First-principles data

W2TaSe4Te2 (P3m1, trigonal), fixed W2VSe4Te2 cell; r²SCAN+rVV10; ⟨d_NN⟩: 2.622 Å; mean bond length between the Ta site and its 6 nearest neighbours: 2.773 Å
RuCoPtPd (Pmmm), on the lattice of FeCoPtPd; GGA-PBEsol; ⟨d_NN⟩: 2.635 Å; mean bond length between the Ru site and its 12 nearest neighbours: 2.642 Å
CsCl-type ReAl, fixed MnAl cell; r2SCAN meta-GGA; ⟨d_NN⟩: 2.629 Å; mean bond length between the Re site and its 8 nearest neighbours: 2.629 Å
SnZn2SeS2 (C2/m), on the lattice of SnNi2SeS2; r2SCAN meta-GGA; ⟨d_NN⟩: 2.390 Å; average first-shell bond length around the Zn site: 2.404 Å
TaFe2Al intermetallic (P4/mmm, tetragonal), fixed VFe2Al cell; r2SCAN meta-GGA; ⟨d_NN⟩: 2.445 Å; mean bond length between the Ta site and its 8 nearest neighbours: 2.479 Å
Hf2MnCo3 intermetallic (R-3m, rhombohedral), under biaxial strain of -1.5% in the (0001) plane, other dimensions fixed; GGA-PBEsol; ⟨d_NN⟩: 2.499 Å; shortest Hf nearest-neighbour distance: 2.762 Å; maximum distance from Hf to its first-shell neighbors: 2.929 Å
cesium aluminum sulfide CsAlS2 (C2/c, monoclinic), -2.25% strain along [010], no Poisson relaxation; HSE06 hybrid DFT; ⟨d_NN⟩: 2.600 Å; shortest Cs nearest-neighbour distance: 3.648 Å; maximum distance from Cs to its first-shell neighbors: 3.750 Å
Sc7Ge2Te2 (Imm2, orthorhombic), +1.5% strain along [001], no Poisson relaxation; r2SCAN meta-GGA; ⟨d_NN⟩: 2.814 Å; shortest Te nearest-neighbour distance: 2.872 Å; maximum distance from Te to its first-shell neighbors: 3.084 Å
CrVO4-type PVO4, spiral magnetic structure, 90° turn angle; GGA-PBEsol; ⟨d_NN⟩: 1.607 Å
ruthenium zirconium vanadium nitride RuZrVN2 (R3m, rhombohedral), fixed RuZrNbN2 cell; r2SCAN meta-GGA; ⟨d_NN⟩: 2.105 Å; mean bond length between the V site and its 3 nearest neighbours: 2.119 Å
Mo2Mn intermetallic (I4/mmm, tetragonal), fixed Nb2Mn cell; r2SCAN meta-GGA; ⟨d_NN⟩: 2.687 Å; mean bond length between the Mo site and its 14 nearest neighbours: 2.901 Å
Cu3Ge (Pm-3m), +2.25% shear strain between [001] and [110]; r2SCAN meta-GGA; ⟨d_NN⟩: 2.577 Å; shortest Ge nearest-neighbour distance: 2.577 Å; maximum distance from Ge to its first-shell neighbors: 2.619 Å
Zr3TiSe4 (Fdd2), -2.4% biaxial strain in the (100) plane, other dimensions held; r2SCAN meta-GGA; ⟨d_NN⟩: 2.650 Å; shortest Se nearest-neighbour distance: 2.634 Å; maximum distance from Se to its first-shell neighbors: 2.731 Å
vanadium cobalt selenide V4CoSe8 (C2/m, monoclinic), fixed Ti4CoSe8 cell; r2SCAN meta-GGA; ⟨d_NN⟩: 2.458 Å; mean bond length between the V site and its 6 nearest neighbours: 2.550 Å
nickel silicide Ni5Si (Cmmm, orthorhombic), under biaxial strain of +1.6% in the (001) plane, other dimensions fixed; GGA-PBEsol; ⟨d_NN⟩: 2.442 Å; shortest Si nearest-neighbour distance: 2.447 Å; maximum distance from Si to its first-shell neighbors: 2.489 Å
rhodium cobalt carbide RhCo3C (Pm-3m, cubic), fixed RhCo3N cell; GGA-PBEsol; ⟨d_NN⟩: 2.019 Å; mean bond length between the C site and its 6 nearest neighbours: 1.865 Å
Fe2NiAl3 (P4/mmm), on the lattice of Fe2IrAl3; r2SCAN meta-GGA; ⟨d_NN⟩: 2.500 Å; mean bond length between the Ni site and its 14 nearest neighbours: 2.681 Å
LiNbO3-type LiTaO3, +2.25% [0001]/[11-20] shear strain; HSE06 hybrid DFT; ⟨d_NN⟩: 1.932 Å; shortest O nearest-neighbour distance: 1.901 Å; maximum distance from O to its first-shell neighbors: 2.300 Å
AuInSn4 intermetallic (I-4m2, tetragonal), fixed AuAgSn4 cell; r2SCAN meta-GGA; ⟨d_NN⟩: 2.876 Å; mean bond length between the In site and its 6 nearest neighbours: 2.921 Å
TiZr3S4Se4 (P3m1, trigonal), +1% strain along [1-100], no Poisson relaxation; HSE06+D3; ⟨d_NN⟩: 2.530 Å; shortest S nearest-neighbour distance: 2.453 Å; maximum distance from S to its first-shell neighbors: 2.549 Å
Hf3SiO (Cmcm), +4.5% shear strain between [100] and [010]; r2SCAN meta-GGA; ⟨d_NN⟩: 2.307 Å; shortest Hf nearest-neighbour distance: 2.181 Å; maximum distance from Hf to its first-shell neighbors: 2.434 Å
Ni4Cu5Sn3 (P3m1), +1% biaxial strain in the (11-20) plane, other dimensions held; r2SCAN meta-GGA; ⟨d_NN⟩: 2.572 Å; shortest Cu nearest-neighbour distance: 2.552 Å; maximum distance from Cu to its first-shell neighbors: 2.985 Å
lead platinum oxide PbPtO4 (I4_1md, tetragonal), fixed SnPtO4 cell; HSE06 hybrid DFT; ⟨d_NN⟩: 1.968 Å; mean bond length between the Pb site and its 6 nearest neighbours: 2.079 Å
Ni2In intermetallic (Cmcm, orthorhombic), +3% strain along [100], no Poisson relaxation; r2SCAN meta-GGA; ⟨d_NN⟩: 2.580 Å; shortest Ni nearest-neighbour distance: 2.577 Å; maximum distance from Ni to its first-shell neighbors: 2.888 Å